Simulation summary

According to PBEsol on HSE06 bands + SOC, AlGa2NP2 in Imm2 (-2% (001) biaxial strain) (remark: doubtful) has a μp (∥ strained plane, avg., 300 K) of 217.8 cm² V⁻¹ s⁻¹.